Simulation summary

Zn$_{2}$PbSeTe$_{2}$ (Cm); AM05; direction-averaged hole mass m$_{h}$ (harmonic mean) 0.382 mₑ
Sc$_{2}$ZnSeS$_{3}$ (Cm); DFT-LDA; direction-averaged hole mass m$_{h}$ (harmonic mean) 1.529 mₑ
MgCa$_{2}$S$_{3}$ (P$\bar{3}$m1); DFT (PBEsol); direction-averaged hole mass m$_{h}$ (harmonic mean) 0.502 mₑ; Voigt–Reuss–Hill shear modulus 42.50 GPa; Young's modulus (Voigt–Reuss–Hill average) 105.1 GPa; single-crystal elastic constant C11 119.1 GPa; single-crystal elastic constant C12 38.43 GPa
Rb$_{3}$KBr$_{4}$F$_{4}$ (Amm2); r2SCAN meta-GGA; direction-averaged hole mass m$_{h}$ (harmonic mean) 2.055 mₑ; Γ-point frequency of the computational cell's topmost phonon branch 291.6 cm-1